DFT results

When LaRhF₇ (No. 14) is calculated with r2SCAN shifted to the HSE06 gap, the n (λ = 589 nm, E at 28° to c) is 1.67, the refractive index at 589 nm for light polarized along b is 1.72 and the refractive index at 589 nm in a direction 57° from the a axis is 1.82. We ran r2SCAN+U shifted to the HSE06 gap on FeSb₃(PO₄)₄ (No. 6) and found that its refractive index at 589 nm in a direction 31° from the a axis is 1.92, its refractive index at 589 nm for light polarized along b is 2.03 and its n (λ = 589 nm, E at 38° to c) is 2.04. When Rb2P3 (Fmmm) is calculated with r2SCAN+rVV10 shifted to the HSE06 gap, the refractive index n along [100] at λ = 589 nm is 3.40, the refractive index at 589 nm for light polarized along b is 2.30 and the refractive index n in the crystallographic c direction at λ = 589 nm is 3.87. We ran r2SCAN+rVV10 shifted to the HSE06 gap on Rb₃AlAs₂ (No. 72) and found that its refractive index n along [100] at λ = 589 nm is 3.03, its refractive index at 589 nm for light polarized along b is 2.85 and its refractive index n in the crystallographic c direction at λ = 589 nm is 2.86. When GdS2 (P21/c) is calculated with r2SCAN shifted to the HSE06 gap, the refractive index n along [100] at λ = 589 nm is 2.89, the refractive index at 589 nm for light polarized along b is 3.25 and the refractive index n in the crystallographic c direction at λ = 589 nm is 3.66. When CsRbGa₂Br₈ (No. 148) is calculated with r2SCAN+rVV10 shifted to the HSE06 gap, the index of refraction at 589 nm for light polarized perpendicular to the c-axis is 1.78 and the refractive index n in the crystallographic c direction at λ = 589 nm is 1.77. When CsLuGeSe3 (P21/m) is calculated with r2SCAN+rVV10 shifted to the HSE06 gap, the n (λ = 589 nm, E at 17° to c) is 2.53, the refractive index at 589 nm in a direction 40° from the a axis is 2.65 and the refractive index at 589 nm for light polarized along b is 3.92. When ScTiV₂O₆ (No. 146) is calculated with r2SCAN+U shifted to the HSE06 gap, the index of refraction at 589 nm for light polarized perpendicular to the c-axis is 3.47 and the refractive index n in the crystallographic c direction at λ = 589 nm is 2.66. When C₂₀H₁₈F₈I₂N₄O₂ (No. 2) is calculated with r2SCAN+rVV10 shifted to the HSE06 gap, the n (λ = 589 nm, E at 57° to c) is 1.56, the refractive index at 589 nm in a direction 35° from the a axis is 1.76 and the index of refraction at 589 nm along a principal axis tilted 26° from b is 1.94. When Re₃HS₄ (No. 12) is calculated with r2SCAN shifted to the HSE06 gap, the refractive index at 589 nm for light polarized along b is 3.20, the refractive index at 589 nm in a direction 6° from the a axis is 3.30 and the refractive index approximately perpendicular to (001) at a wavelength of 589 nm is 3.59. We ran r2SCAN shifted to the HSE06 gap on CeGaSbO₆ (No. 163) and found that its index of refraction at 589 nm for light polarized perpendicular to the c-axis is 2.12 and its refractive index n in the crystallographic c direction at λ = 589 nm is 2.15. When AgVAsO₆ (No. 15) is calculated with r2SCAN shifted to the HSE06 gap, the refractive index at 589 nm for light polarized along b is 3.56, the refractive index at 589 nm in a direction 39° from the a axis is 3.52 and the n (λ = 589 nm, E at 41° to c) is 7.48. We ran r2SCAN+U shifted to the HSE06 gap on BaNiF₅ (No. 71) and found that its refractive index n along [100] at λ = 589 nm is 1.63, its refractive index at 589 nm for light polarized along b is 1.75 and its refractive index n in the crystallographic c direction at λ = 589 nm is 1.69. We ran r2SCAN+rVV10 shifted to the HSE06 gap on GaOF (Pmmn) and found that its refractive index n along [100] at λ = 589 nm is 1.72, its refractive index at 589 nm for light polarized along b is 1.73 and its refractive index n in the crystallographic c direction at λ = 589 nm is 1.67. When Fr₃NpF₆ (No. 12) is calculated with r2SCAN shifted to the HSE06 gap, the refractive index approximately perpendicular to (001) at a wavelength of 589 nm is 1.55, the refractive index at 589 nm for light polarized along b is 1.56 and the refractive index at 589 nm in a direction 4° from the a axis is 1.58. We ran r2SCAN+rVV10 shifted to the HSE06 gap on CrTeCl (No. 156) and found that its index of refraction at 589 nm for light polarized perpendicular to the c-axis is 3.77 and its refractive index n in the crystallographic c direction at λ = 589 nm is 3.11.